DFT results

[PBEsol ΔSCF on r²SCAN+rVV10 geometries] clean monoclinic HfO₂(001) slab, Cl atom (bonded to Ta, and to Hf of the surface; Cl-Ta 2.41 Å, Cl-surface Hf 2.79 Å) of intact adsorbed TaCl5, adsorbed at an areal density of 0.95/nm² (remark: its lab check passed, but had no case like this; the surface is metastable, as it has a lower form; at best metastable, as a reacted form is lower): Cl 2p3/2 core-level binding energy (CLBE, from the surface's pre-adsorption vacuum level, aligned to one measured peak) = 205.18 eV
[HSE06 ΔSCF on r²SCAN+rVV10 geometries] NH₂/H-terminated AlN(10-10) (one NH₂ on each top-layer Al, one H on each top-layer N), Cl atom (in Cl3Ti; bonded to Ti) of the adsorbed product of the step N-H* + TiCl4 → N-TiCl3* + HCl, adsorbed at an areal density of 1.08/nm² (remark: its lab check passed, but had no case like this; the product may have lower forms): Cl 2p3/2 core-level binding energy (CLBE, from the surface's pre-adsorption vacuum level, aligned to one measured peak) = 201.34 eV